DFT results

| crystal | symmetry | system | functional | remark | result |
|---|---|---|---|---|---|
| InBP2 | P-4m2 | ε_biax = +2% in the (001) plane | PBE+D4 | - | lowest optical phonon at the zone centre (negative if imaginary) 112.8 cm⁻¹ |
| Ge2ZnO3 | C2/m | - | WC | - | hole mass (harmonic mean over directions) 1.230 m_e |
| Hg2PbP2 | P-4m2 | at 1.5 GPa | PBE | - | density of states within about 0.2 eV of the Fermi level 0.462 states/eV per atom |
| TiTe2 | - | sheet, on the lattice of MoTe2 | PBEsol | - | work function 4.60 eV |
| NiMn3Te4 | C2/m | - | HSE03 | - | magnetic moment 0.38 μB/atom |
| Ag4CuNiSn2 | Pm | ε_biax = -3.6% in the (001) plane | LDA | - | density of states within about 0.2 eV of the Fermi level 0.382 states/eV per atom |
| infinite-layer CaCoO2 | P4/mmm | -2% [100] uniaxial strain | PET-OMat-S (machine-learned potential) | - | volume 12.3 Å³/atom |
| Mg4HfTiO8 | C2/m | - | PBEsol | - | formation energy -3.05 eV/atom |
| PbVSe3 | Pm-3m | - | PBEsol | not the ground state | lowest optical phonon at the zone centre (negative if imaginary) -117.9 cm⁻¹ |
| GeSi3 | R3m | ε_biax = +1% in the (0001) plane | PBEsol | - | volume 21.1 Å³/atom |
| Co4GeSi3 | R3 | - | AM05 | - | volume 10.8 Å³/atom |
| tin nitride | P31c | - | PET-OMAD-S (machine-learned potential) | - | lowest optical phonon at the zone centre (negative if imaginary) 62.19 cm⁻¹ |